{"compound": "Zr6TaIn3C6Bi2", "space_group": "Pm", "method": "r2SCAN+rVV10", "ρ [g/cm^3]": 8.23, "E_compound − E_competing phases [meV per atom]": 15, "cohesive energy per atom [eV atom⁻¹]": 6.50, "density of states at the Fermi level [per eV per atom]": 0.24}